The (010) surface of Zn15OsO16 (P1) was studied in r2SCAN, where its surface energy equals 0.88 J m⁻².
The (211) surface of Ga15AlN16 (Im-3m) was studied in r2SCAN, where its surface energy equals 1.54 J m⁻².
A (111) slab of TmPd6Bi intermetallic (Fm-3m, cubic) was studied in r2SCAN, where its surface energy equals 1.20 J m⁻².
The (210) surface of rock-salt SnTe (Fm-3m) was studied in r2SCAN+rVV10, where its surface energy equals 0.39 J m⁻².
The (103) surface of ScIrCu (Imma) was studied in r2SCAN, where its surface energy equals 1.96 J m⁻².
A (213) slab of mercury zinc tin antimonide HgZnSn2Sb4 (I-4, tetragonal) was studied in r2SCAN+rVV10, where its surface energy equals 0.59 J m⁻².
The (201) surface of TiS3 (P21/m) was studied in r2SCAN+rVV10, where its surface energy equals 0.34 J m⁻².
A (112) slab of yttrium bismuth vanadium oxide Y7BiV8O32 (I-4, tetragonal) was studied in r2SCAN, where its surface energy equals 1.02 J m⁻².
A (001) slab of YMgCo2Ni2 intermetallic (Imm2, orthorhombic) was studied in r2SCAN, where its surface energy equals 1.80 J m⁻².
Within r2SCAN, Nb2YO5N (101) (Pnma, orthorhombic) is found to have a surface energy of 1.23 J m⁻².
Within r2SCAN+U+rVV10, a (023) slab of manganese vanadium oxide MnV2O5 (Cmcm, orthorhombic) is found to have a surface energy of 0.95 J m⁻².
Within r2SCAN+rVV10, the (20-1) surface of Cs3SnTe3 (C2/c) is found to have a surface energy of 0.31 J m⁻².
Within r2SCAN+rVV10, a (0001) slab of stannic carbonate (Sn(CO3)2) (R-3, rhombohedral) is found to have a surface energy of 0.13 J m⁻².
A (122) slab of vanadium ruthenium germanide V2RuGe (Ama2, orthorhombic) was studied in r2SCAN, where its surface energy equals 2.36 J m⁻².
Zr6Sb2N (131) (Amm2, orthorhombic) was studied in r2SCAN, where its surface energy equals 1.20 J m⁻².
A (210) slab of MoRh2 intermetallic (Pnma, orthorhombic) was studied in r2SCAN, where its surface energy equals 2.79 J m⁻².
The (110) surface of tetragonal GeS2 (I-42d) was studied in r2SCAN+rVV10, where its surface energy equals 0.60 J m⁻².
A (0001) slab of molybdenum gallium carbide Mo2Ga2C (P-3m1, trigonal) was studied in r2SCAN, where its surface energy equals 1.07 J m⁻².
Ti8CN4 (201) (P-4m2, tetragonal) was studied in r2SCAN, where its surface energy equals 2.28 J m⁻².
A (105) slab of Zr2Ag intermetallic (I4/mmm, tetragonal) was studied in r2SCAN+rVV10, where its surface energy equals 1.88 J m⁻².
A (001) slab of titanium silicide Ti3Si4 (Cmcm, orthorhombic) was studied in r2SCAN, where its surface energy equals 1.21 J m⁻².
A (0001) slab of titanium niobium aluminum carbide Ti3NbAl2C2 (P3m1, trigonal) was studied in LDA, where its surface energy equals 2.19 J m⁻².
Within r2SCAN, defect chalcopyrite zinc gallium sulfide (100) is found to have a surface energy of 0.62 J m⁻².
ThSbTe (001) (P4/nmm, tetragonal) was studied in r2SCAN, where its surface energy equals 0.35 J m⁻².
A (112) slab of BaIn4 intermetallic (I4/mmm, tetragonal) was studied in r2SCAN, where its surface energy equals 0.50 J m⁻².
The (211) surface of Pd2AgAl (Fm-3m) was studied in r2SCAN, where its surface energy equals 1.41 J m⁻².
The (103) surface of FeCo2 (I4/mmm) was studied in r2SCAN, where its surface energy equals 2.60 J m⁻².
A (11-20) slab of palladium bismuth telluride Pd2BiTe (P-6m2, hexagonal) was studied in r2SCAN, where its surface energy equals 0.64 J m⁻².
GaAg2BSe4 (110) (I-4, tetragonal) was studied in r2SCAN, where its surface energy equals 0.55 J m⁻².
Within r2SCAN, the (211) surface of TiVRe2 (Fm-3m) is found to have a surface energy of 3.46 J m⁻².
Within r2SCAN, a (021) slab of titanium gallium carbide Ti3GaC (Cmcm, orthorhombic) is found to have a surface energy of 2.39 J m⁻².
Within r2SCAN, a (30-31) slab of Y3Mg intermetallic (P6_3/mmc, hexagonal) is found to have a surface energy of 0.97 J m⁻².